First-principles data

| Compound | Space group | Functional | Volumetric heat capacity at 298 K in the harmonic approximation (r2SCAN) [MJ/(m³·K)] |
|---|---|---|---|
| H2 Ni1 O2 | Cm | derived from harmonic phonons (r2SCAN, with PBEsol+U's Born charges) | 3.17 |